tetragonal Ba₂O₆TiZr [P4/mmm] (+1% uniaxial strain along [100]) was studied in rigid-ion Morse (force field), where its energy relative to the unstrained cell equals 1.091 meV/atom and its uniaxial stress, positive in tension equals 2.536 GPa.
wurtzite GaN [P63mc] (+0.8% biaxial strain in the (10-10) plane) was studied in GFN1-xTB (tight binding), where its energy relative to the unstrained cell equals 1.020 meV/atom and its mean in-plane stress, positive in tension equals 1.562 GPa.